Calculations on monoclinic Ba3As2S7 (space group C2/c, monoclinic) with r²SCAN+rVV10 yield a hole mass along the b-axis of 14 m₀, a hole mass 10° off the a-axis of 14 m₀ and a valence-band hole effective mass at an angle of 10° to the reciprocal axis c* of 17 m₀.
Calculations on trigonal HfZrSnC (space group P-3m1, trigonal) with r²SCAN yield an electronic density of states at the Fermi level N(E_F) of 0.39 per eV per atom.